Computed values

When tetragonal (P42/nmc) HfO2 with Zr on 75% of the cation sites, with the dopants filling adjacent cation planes in turn, normal to the polar phase's b axis (stress-free, Zr24Hf8O64 cell) is calculated with PBEsol, the pseudocubic short-axis length is 5.063 Å, the middle pseudocubic lattice parameter is 5.063 Å and the pseudocubic long-axis length is 5.176 Å.
When an extra Rh atom in amorphous HfO2 (charge +1, Fermi level at mid-gap, mean over cells' lowest sites) is calculated with r2SCAN (remark: not checked against measurements; a learned potential made the glass; the glass settled further in some cells), the solution energy with bulk rhodium as the reference state is 1.71 eV and the E<sub>sol</sub> (ref. free Rh atom) is -3.70 eV.
When gaseous GeCl3(OtBu) (name: (tert-butoxy)trichlorogermane) is calculated with PBE0-D3(BJ)//ωB97X-D3(BJ) (remark: not checked against measurements; the ion is at best metastable), the adiabatic ionisation energy is 9.51 eV.
We ran r²SCAN+rVV10 on a surface Si atom (bonded to Si and 3 Ti, and to O and N of the adsorbate; 0.1 Å below the adsorbate-free surface's top heavy atom) beside reacted NO (split into N (on Si and Ti) and O (on Si and Ti)) on clean C54 TiSi<sub>2</sub>(001) surface (surface coverage 0.64 nm⁻²) (remark: the thin slab distorts; the surface is metastable, as it has a lower form; other products may be lower) and found that its bond length d(Si-Si) is 2.44 Å, its min. Si-Ti bond distance is 2.49 Å, its longest Si–Ti bond length is 2.69 Å, its substrate–adsorbate bond distance d(Si–O) is 1.73 Å and its substrate–adsorbate bond distance d(Si–N) is 1.73 Å.